Computed values

r²SCAN+rVV10 run on PtGeS [Pca2_1, No. 29] finished: mass density = 9.79 g/cm^3, energy relative to competing phases = -232 meV atom⁻¹, atomisation energy per atom = 5.11 eV/atom